Simulation summary

r²SCAN+U predicts that wolframite-type NiMoO4 (space group P2/c) has a net moment of 0.00 μB per atom.

r2SCAN meta-GGA gives Li2Mn3O7 (space group P-1, no. 2) an energy of formation of -2.13 eV per atom.

r²SCAN+rVV10 gives K2Se3Sn (space group Cmce, no. 64) a volume of 29.3 Å³ per atom.

HSE06 hybrid DFT gives cubic PbHfO3 (space group Pm-3m) a net moment of 0.00 μB per atom.

r²SCAN+rVV10 gives La3O6Sn (space group R-3, no. 148) a volume of 17.4 Å³ per atom.

r2SCAN meta-GGA gives CaF5Ni (space group C2/c, no. 15) a shear modulus of 32 GPa and a Young's modulus of 84 GPa.

HSE06 hybrid DFT predicts that Ca23CuF48 (space group Cmmm, no. 65) has a calculated band gap of 4.96 eV.

DFT (PBEsol) predicts that CoPSe (space group Pbca, no. 61) has a shear modulus of 113 GPa and a Young's modulus of 273 GPa.

r2SCAN meta-GGA predicts that Sb3SiZr5 (space group P63/mcm, no. 193) has a shear modulus of 75 GPa and a Young's modulus of 186 GPa.

HSE06 hybrid DFT gives BeIn2Te4 (space group I-4, no. 82) a calculated least direct gap of 1.76 eV.

As measured, OsSi2 (Cmce) has a density of 9.66 g/cm³ (orthorhombic). r²SCAN+rVV10 gives OsSi2 (space group Cmce) a density of 9.70 g/cm³, an energy above competing phases of -106 meV/atom and a cohesive energy of 6.52 eV/atom.

r2SCAN meta-GGA predicts that Tb2Tl (space group Pmmn, no. 59) has a shear modulus of 27 GPa and a Young's modulus of 71 GPa.